NaAgBi2S4 (No. 12) by PBEsol, quasi-harmonic to first order => α_L (directional mean, 300 K, PBEsol) 24.1 ×10⁻⁶ K⁻¹, PBEsol Grüneisen parameter γ at 300 K 2.22, PBEsol thermal pressure coefficient at 300 K 3.93 MPa/K
Sc(CN2)F (Amm2) by HSE06, of the electrons alone, at long wavelengths => birefringence δ 0.763, refraction index 1.935